Computed values

At the r2SCAN+rVV10 level, K2TlBi [Pbcm] shows an occupied Bi 6s band center relative to the Fermi level of -9.68 eV, a n(Bi 6p) per atom summed over filled states of 4.1 and an occupied Bi 6p band center relative to the Fermi level of -0.79 eV.
According to DFT (r2SCAN), monoclinic AgF [#11] has a perceptual lightness L* of 47, a redness (a*) of 0.00, a yellowness (b*) of 2 and a C* (CIELAB color) of 2.
According to r2SCAN+rVV10, monoclinic Rb2CaUTe4 [#10] has a volume per atom of 38.0 Å^3/atom.
At the DFT (r2SCAN) level, Zr2Ni5Ir [Pbam] shows a volume per atom of 13.3 Å^3/atom.